When Ga₄Si₃GeO₁₄ [No. 166] is calculated with PBEsol, the average volume per atom is 9 Å^3/atom. We ran LDA on BaSnF₆ [No. 225] (-1.6% biaxial strain in the (111) plane) (remark: doubtful) and found that its directional harmonic mean hole mass ⟨1/m_h*⟩⁻¹ is 9.041 m0. We ran PBEsol on a two-dimensional (2D) nanosheet of ScSb₃Se₄Te₂ (+3% uniaxial strain in its plane, at right angles to a shortest lattice vector) and found that its effective mass of electrons is 0.17 m0. When FrK₂Cu₃Sb₂ [No. 166] is calculated with PBEsol, the formation energy per atom is -0.2 eV per atom.